Computed values

Within r²SCAN+rVV10//rev-vdW-DF2, dissociation of adsorbed AlH(CH₃)Cl into AlH(CH₃)* and Cl* on Al-terminated Al₃Ti(110) (remark: this method puts whole depositions too far uphill) is found to have a ΔE of reaction with adsorbates at infinite separation of 0.23 eV. the elementary step CH₃C(CH₂)(O)C(CH₂)CH₂* + * → CH₃C(CH₂)(O)C(CH)CH₂* + H* on Ru(10-11) was studied in rev-vdW-DF2 (remark: not checked against measurements), where its ΔE of reaction with adsorbates at infinite separation equals -0.28 eV. the reaction CFCO* → CF* + CO* on Rh(211) was studied in rev-vdW-DF2 (remark: not checked against measurements), where its ΔE of reaction with adsorbates at infinite separation equals -0.99 eV. the reaction AlCpCl2* → AlCl2* + (Cp)* on Al/Co-terminated CoAl(110) was studied in optB88-vdW//rev-vdW-DF2 (remark: this method puts whole depositions too far uphill), where its ΔE of reaction with adsorbates at infinite separation equals 0.36 eV. Within r²SCAN+rVV10//rev-vdW-DF2, CH₃ loss from Si(CH₃)₃(OC(CH₃)(CHC(CH₃)(O)))* to give Si(CH₃)₂(OC(CH₃)(CHC(CH₃)(O)))* and CH₃* on Ir(111) (remark: not checked against measurements) is found to have a ΔE of reaction with adsorbates at infinite separation of -0.83 eV. the surface step CCHCHCHC* + O* → CCHCCHC* + OH* on the (111) face of nickel was studied in optB88-vdW//rev-vdW-DF2 (remark: not checked against measurements), where its ΔE of reaction with adsorbates at infinite separation equals 1.03 eV. Within r²SCAN+rVV10//rev-vdW-DF2, the elementary step CHCHCHCH(C)O* + * → CHCCHCH(C)O* + H* on Mo(111) (remark: not checked against measurements) is found to have a ΔE of reaction with adsorbates at infinite separation of 0.00 eV. Within rev-vdW-DF2, Al(N(CH₃)₂)I(ad) dissociation to AlI(ad) + N(CH₃)₂(ad) over Al₃Ta(110) with Al termination (remark: this method puts whole depositions too far uphill; the surface itself rearranges) is found to have a ΔE of reaction with adsorbates at infinite separation of 0.61 eV. the reaction Ni(iPr-amd)* → Ni(CH3CH(CH3)NC(CH3)NC(CH3)CH3)* + H* on Ni-terminated δ-Ni2Si(100) (axes b < a < c) (iPr-amd: N,N'-diisopropylacetamidinate) was studied in rev-vdW-DF2 (remark: this method puts whole depositions too far uphill), where its ΔE of reaction with adsorbates at infinite separation equals 0.10 eV. the reaction Al(iPr-amd)I* → AlI* + iPr-amd* on Al/Ni-terminated NiAl(110) (iPr-amd: N,N'-diisopropylacetamidinate) was studied in r²SCAN+rVV10//rev-vdW-DF2 (remark: this method puts whole depositions too far uphill; a bond is so stretched that an adsorbate may be little more than its pieces), where its ΔE of reaction with adsorbates at infinite separation equals 0.85 eV. Within r²SCAN+rVV10, the reaction MoO2Cl2 → MoOCl2* + O* at a full inhibitor layer of 3-hexyne (bound by hexyne → C6H9* + H*; 2.6 per nm²) on clean C54-TiSi₂(001) (1.57 nm² surface unit cell) (remark: not checked against measurements; the slab has a lower form) is found to have a reaction energy before product desorption, relative to the separated reactants of -2.42 eV. The reaction C5H13O3Si* + H* → C5H14O3Si at a full inhibitor layer of trimethoxy(propyl)silane (bound by Si(nPr)(OMe)3 + H* → SiC5H13O2* + CH4O; 2.5 per nm²) on OH-terminated amorphous HfO₂ (6.7 OH nm⁻²) (1.19 nm² surface unit cell) was studied in HSE06-D3(BJ)//r²SCAN+rVV10 (remark: r2SCAN+rVV10 missed its lab check on layers' densities and losses; one patch of a glass that a learned potential made), where its heat of reaction at the DFT energy level (ΔE), to adsorbed products equals 1.07 eV, its reaction energy with products at infinite separation equals 2.20 eV and its ΔE_des (gaseous product) equals 1.13 eV.